DFT results

According to DFT (PBE), Pt9GaSn2 in No. 164 (remark: doubtful: it includes the strain energy of another functional's geometry) has an energy of mixing from Pt3Ga and Pt3Sn in the Pm-3m structure of -2.155 meV/atom.